When monoclinic Zr$_2$Ta (Cm, no. 8) is calculated with DFT (r2SCAN), the Bader volume averaged over Zr sites is 19.5 Å3 and the Bader volume averaged over Ta sites is 25.3 Å3.

We ran DFT (r2SCAN) on tetragonal LaPt$_7$Sb$_2$P$_2$ (I4/mmm, no. 139) and found that its Bader volume averaged over La sites is 16.7 Å3, its Bader volume averaged over Pt sites is 20.6 Å3, its Bader volume averaged over Sb sites is 23.0 Å3 and its Bader volume averaged over P sites is 14.7 Å3.

We ran DFT (r2SCAN) on trigonal CaTi(PO$_4$)$_2$ (P$\bar{3}$m1, no. 164) and found that its Bader volume averaged over Ca sites is 12.5 Å3, its Bader volume averaged over Ti sites is 6.7 Å3, its Bader volume averaged over P sites is 2.7 Å3 and its Bader volume averaged over O sites is 15.1 Å3.

When W2Cr3Mn (R-3m) is calculated with DFT (r2SCAN), the Bader volume averaged over W sites is 16.9 Å3, the Bader volume averaged over Cr sites is 10.9 Å3 and the Bader volume averaged over Mn sites is 11.3 Å3.

When hexagonal TmMgIn (P$\bar{6}$2m, no. 189) is calculated with DFT (r2SCAN), the Bader volume averaged over Tm sites is 19.6 Å3, the Bader volume averaged over Mg sites is 8.0 Å3 and the Bader volume averaged over In sites is 45.8 Å3.

When orthorhombic SrCa$_{10}$Mg$_2$ (Fmmm, no. 69) is calculated with DFT (r2SCAN), the Bader volume averaged over Sr sites is 31.7 Å3, the Bader volume averaged over Ca sites is 33.4 Å3 and the Bader volume averaged over Mg sites is 66.0 Å3.

When Ca5Sb3O (I4/mcm) is calculated with r2SCAN+rVV10, the Bader volume averaged over Ca sites is 14.9 Å3, the Bader volume averaged over Sb sites is 49.6 Å3 and the Bader volume averaged over O sites is 17.7 Å3.

We ran DFT (r2SCAN) on Pd8B2Sb (C2/m) and found that its Bader volume averaged over Pd sites is 15.3 Å3, its Bader volume averaged over B sites is 7.5 Å3 and its Bader volume averaged over Sb sites is 17.0 Å3.

When orthorhombic La$_2$AgInTe$_5$ (Cmc2$_1$, no. 36) is calculated with r2SCAN+rVV10, the Bader volume averaged over Ag sites is 21.6 Å3, the Bader volume averaged over La sites is 23.6 Å3, the Bader volume averaged over In sites is 20.9 Å3 and the Bader volume averaged over Te sites is 38.0 Å3.

We ran r2SCAN+rVV10 on Cs3Y2USe6 (C2/m) and found that its Bader volume averaged over Cs sites is 37.2 Å3, its Bader volume averaged over Y sites is 15.6 Å3, its Bader volume averaged over U sites is 22.9 Å3 and its Bader volume averaged over Se sites is 37.9 Å3.

We ran DFT (r2SCAN) on CaPt2Si2 (I4/mmm) and found that its Bader volume averaged over Ca sites is 12.8 Å3, its Bader volume averaged over Pt sites is 23.0 Å3 and its Bader volume averaged over Si sites is 14.1 Å3.

We ran DFT (r2SCAN) on hexagonal Ca$_3$CuAl$_3$Si$_2$ (P$\bar{6}$2m, no. 189) and found that its Bader volume averaged over Ca sites is 13.4 Å3, its Bader volume averaged over Cu sites is 24.3 Å3, its Bader volume averaged over Al sites is 16.1 Å3 and its Bader volume averaged over Si sites is 33.0 Å3.

We ran DFT (r2SCAN) on orthorhombic V$_3$WRu$_2$ (Cmmm, no. 65) and found that its Bader volume averaged over V sites is 9.5 Å3, its Bader volume averaged over W sites is 17.7 Å3 and its Bader volume averaged over Ru sites is 17.9 Å3.

When monoclinic Ba$_2$BiUS$_6$ (C2/m, no. 12) is calculated with r2SCAN+rVV10, the Bader volume averaged over Ba sites is 28.4 Å3, the Bader volume averaged over Bi sites is 20.6 Å3, the Bader volume averaged over U sites is 18.1 Å3 and the Bader volume averaged over S sites is 30.6 Å3.

We ran DFT (r2SCAN) on hexagonal LaSc$_3$ (P$\bar{6}$m2, no. 187) and found that its Bader volume averaged over La sites is 35.0 Å3 and its Bader volume averaged over Sc sites is 23.1 Å3.

We ran r2SCAN+rVV10 on rhombohedral Ba$_8$Rh$_3$S (R$\bar{3}$m, no. 166) and found that its Bader volume averaged over Ba sites is 43.3 Å3, its Bader volume averaged over Rh sites is 41.1 Å3 and its Bader volume averaged over S sites is 35.7 Å3.

We ran DFT (r2SCAN) on LaIrPdGa2 (P4/nmm) and found that its Bader volume averaged over La sites is 21.2 Å3, its Bader volume averaged over Ir sites is 25.4 Å3, its Bader volume averaged over Pd sites is 20.7 Å3 and its Bader volume averaged over Ga sites is 14.5 Å3.

We ran DFT (r2SCAN) on orthorhombic YVIr$_2$Sb$_2$ (Pmn2$_1$, no. 31) and found that its Bader volume averaged over Y sites is 14.8 Å3, its Bader volume averaged over V sites is 11.3 Å3, its Bader volume averaged over Ir sites is 24.9 Å3 and its Bader volume averaged over Sb sites is 24.4 Å3.

We ran DFT (r2SCAN) on cubic LiPtCd$_2$ (Fm$\bar{3}$m, no. 225) and found that its Bader volume averaged over Li sites is 3.6 Å3, its Bader volume averaged over Pt sites is 25.1 Å3 and its Bader volume averaged over Cd sites is 19.8 Å3.

When Ti6FeGa2 (P-62m) is calculated with DFT (r2SCAN), the Bader volume averaged over Ti sites is 12.6 Å3, the Bader volume averaged over Fe sites is 20.7 Å3 and the Bader volume averaged over Ga sites is 23.1 Å3.

When tetragonal MgFeP (P4/nmm, no. 129) is calculated with DFT (r2SCAN), the Bader volume averaged over Mg sites is 5.7 Å3, the Bader volume averaged over Fe sites is 12.4 Å3 and the Bader volume averaged over P sites is 26.2 Å3.

When triclinic C$_{17}$H$_8$AgF$_3$N$_2$O$_3$S (P$\bar{1}$, no. 2) is calculated with r2SCAN+rVV10, the Bader volume averaged over Ag sites is 22.6 Å3, the Bader volume averaged over C sites is 10.5 Å3, the Bader volume averaged over O sites is 17.5 Å3, the Bader volume averaged over N sites is 20.2 Å3, the Bader volume averaged over H sites is 6.4 Å3 and the Bader volume averaged over S sites is 4.7 Å3.

When Ti2Se (Pnnm) is calculated with DFT (r2SCAN), the Bader volume averaged over Ti sites is 13.3 Å3 and the Bader volume averaged over Se sites is 22.2 Å3.

When orthorhombic Hf$_7$B$_4$C$_4$ (Immm, no. 71) is calculated with DFT (r2SCAN), the Bader volume averaged over Hf sites is 11.9 Å3, the Bader volume averaged over B sites is 10.8 Å3 and the Bader volume averaged over C sites is 14.1 Å3.